First-principles data

r2SCAN+U predicts that monoclinic KCr3O8 (space group C2/m, #12) has a maximum spin polarization of the current over all directions of 0.0 %, a maximum altermagnetic spin splitting of 0.00 eV and an avg. altermagnetic splitting ΔE_avg of 0.000 eV.